First-principles data

crystal	symmetry	functional	heat of formation [eV per atom]
trigonal Zn2EuP2	No. 164	BEEF-vdW	-0.73
orthorhombic HgGdCsSe3	No. 63	revPBE+D3	-1.24